Calculated properties

GaAl5 (space group P-6m2) by r2SCAN => lattice constant a 2.841 angstrom, lattice constant c 13.94 angstrom, crystal density 3.489 g/cm3, average distance from each atom to its closest neighbor 2.836 angstrom